{"compound": "Cr3S2", "space_group": "#139", "method": "HSE06+D3(BJ)", "computed band gap E_g [eV]": 0.00}
{"compound": "AgCuAl2Se4", "space_group": "#121", "method": "PET-MAD-S 1.6+D3(BJ) (machine-learned potential)", "formation enthalpy [eV atom⁻¹]": -0.70}